DFT results

crystal; symmetry; case; method; mean distance to the nearest neighbour [Å]; height between the outermost atoms [Å]; mean spacing of the layers [Å]
ZrSnS₂Se₂; P2/m; free-standing 2D crystal, 2 monolayers; PBE+D3(BJ); 2.609; 9.284; 5.986